{"formula": "NiPdCo₄", "sg": "#38", "case": "(110) surface, 5.4 Å film", "xc": "AM05", "magnetic moment [μB per atom]": 1.3}
{"formula": "Fe₆SiGe₂", "sg": "#189", "case": "(10-10) surface, 16.7 Å film", "xc": "HSEsol", "magnetic moment [μB per atom]": 1.6}